Experiment gives unstrained InN (P63mc) a Debye temperature of 660 K (298 K). According to PBEsol, w-indium nitride (under biaxial strain of -3% in the (0001) plane) has a Debye temperature derived from elastic moduli of 366.1 K.